First-principles data

DD-PBE0 on HSE06 geometries run on IGZO in P2/m, Zn vacancy defect, Ga and Zn ordered in rows, charge +1, spin 1/2, about C1 symmetry, nucleus: In with 6 O at 2.09 to 2.37 Å, 2.37 Å from the atom with the most spin (remark: the state is in doubt; the isotropic part lacks core polarization) finished: isotropic ¹¹⁵In hyperfine coupling a = -54.2 MHz, axial ¹¹⁵In hyperfine coupling b (A∥ = a + 2b) = 7.07 MHz